Calculated properties

Calculations on BiPtRh3Y4Te3 in R3m (temperature: 300) with Boltzmann equation in PET-MAD, on a structure that the potential relaxed and DFT didn't yield a mean lattice thermal conductivity at 300 K by the Boltzmann equation in a learned potential of 1.69 W/(m K), a lattice thermal conductivity in its best direction at 300 K by the Boltzmann equation in a learned potential of 1.91 W/(m K), a lattice thermal conductivity in its worst direction at 300 K by the Boltzmann equation in a learned potential of 1.59 W/(m K), a ratio of the best direction's lattice thermal conductivity to the worst's at 300 K by the Boltzmann equation in a learned potential of 1.21, a mean lattice thermal conductivity with one isotope of each element at 300 K by the Boltzmann equation in a learned potential of 1.70 W/(m K) and a mean width of the phonons, as a share of their frequency, at 300 K by the Boltzmann equation in a learned potential of 1.68 %. Calculations on HfOS in P213 (temperature: 300) with Boltzmann equation in PET-MAD, on a structure that the potential relaxed and DFT didn't yield a mean lattice thermal conductivity at 300 K by the Boltzmann equation in a learned potential of 8.83 W/(m K), a lattice thermal conductivity in its best direction at 300 K by the Boltzmann equation in a learned potential of 8.83 W/(m K), a lattice thermal conductivity in its worst direction at 300 K by the Boltzmann equation in a learned potential of 8.83 W/(m K), a ratio of the best direction's lattice thermal conductivity to the worst's at 300 K by the Boltzmann equation in a learned potential of 1.00, a mean lattice thermal conductivity with one isotope of each element at 300 K by the Boltzmann equation in a learned potential of 8.91 W/(m K) and a mean width of the phonons, as a share of their frequency, at 300 K by the Boltzmann equation in a learned potential of 0.77 %. With Boltzmann equation in PET-MAD, on a structure that the potential relaxed and DFT didn't, we obtain for V2CrSiO10 in P-4 (temperature: 300) a mean lattice thermal conductivity at 300 K by the Boltzmann equation in a learned potential of 4.79 W/(m K), a lattice thermal conductivity in its best direction at 300 K by the Boltzmann equation in a learned potential of 6.26 W/(m K), a lattice thermal conductivity in its worst direction at 300 K by the Boltzmann equation in a learned potential of 1.85 W/(m K), a ratio of the best direction's lattice thermal conductivity to the worst's at 300 K by the Boltzmann equation in a learned potential of 3.39, a mean lattice thermal conductivity with one isotope of each element at 300 K by the Boltzmann equation in a learned potential of 4.80 W/(m K) and a mean width of the phonons, as a share of their frequency, at 300 K by the Boltzmann equation in a learned potential of 2.01 %. With Boltzmann equation in PET-MAD, on a structure that the potential relaxed and DFT didn't, we obtain for Mg3Sb2 in C2/m (temperature: 300) a mean lattice thermal conductivity at 300 K by the Boltzmann equation in a learned potential of 0.66 W/(m K), a lattice thermal conductivity in its best direction at 300 K by the Boltzmann equation in a learned potential of 0.76 W/(m K), a lattice thermal conductivity in its worst direction at 300 K by the Boltzmann equation in a learned potential of 0.54 W/(m K), a ratio of the best direction's lattice thermal conductivity to the worst's at 300 K by the Boltzmann equation in a learned potential of 1.41, a mean lattice thermal conductivity with one isotope of each element at 300 K by the Boltzmann equation in a learned potential of 0.66 W/(m K) and a mean width of the phonons, as a share of their frequency, at 300 K by the Boltzmann equation in a learned potential of 5.79 %. Experimentally, Mg3Sb2 (P-3m1) has a thermal conductivity of 1.4 W/(m K) (300 K, lattice part, undoped p-type, approximate).